Simulation summary

We ran r²SCAN+rVV10 on a-Zr$_{29.7}$Ti$_{3.7}$O$_{66.7}$ (remark: a learned potential made the glass) and found that its density ρ is 5.391 g/cm^3, its modulus of elasticity is 140 GPa, its average coordination number of the cations is 6.53, its average nearest-neighbor bond length is 2.118 angstrom and its formation energy is -3.62 eV/atom.
When a-Si$_{38.8}$Al$_{3.8}$O$_{5.7}$N$_{51.7}$ is calculated with r²SCAN with HSE06's shift (remark: a learned potential made the glass), the computed optical gap E$_{opt}$ from Tauc extrapolation is 4.67 eV and the refractive index (633 nm) is 2.010.
We ran r²SCAN with HSE06's shift on a-GeTe$_3$Se$_6$ (remark: a learned potential made the glass; this method failed a lab check: Tauc gap, between like materials) and found that its computed optical gap E$_{opt}$ from Tauc extrapolation is 1.08 eV.
When calcium-titanium metallic glass (68 at.% Ca and 32 at.% Ti) is calculated with DFT (r2SCAN) (remark: a learned potential made the glass), the density ρ is 2.017 g/cm^3, the mean coordination number ⟨r⟩ is 12.2, the average nearest-neighbor bond length is 3.621 angstrom and the formation energy is 0.224 eV/atom.
We ran DFT (r2SCAN) on amorphous Co80Hf20 (remark: a learned potential made the glass) and found that its density ρ is 10.74 g/cm^3, its mean coordination number ⟨r⟩ is 12.5, its average nearest-neighbor bond length is 2.632 angstrom and its formation energy is -0.0582 eV/atom.
When amorphous germanium-tellurium-selenium (47 at.% Ge, 17 at.% Te and 36 at.% Se) is calculated with DFT (r2SCAN) (remark: a learned potential made the glass), the static relative permittivity is 23.6.
We ran DFT (r2SCAN) on a-Hf$_{15.9}$Nb$_{7.3}$La$_{6.6}$Ti$_{3.3}$O$_{66.8}$ (remark: a learned potential made the glass) and found that its static relative permittivity is 22.9.
When amorphous Si70Y30 oxynitride with 50% N is calculated with DFT (r2SCAN) (remark: a learned potential made the glass), the static relative permittivity is 10.7.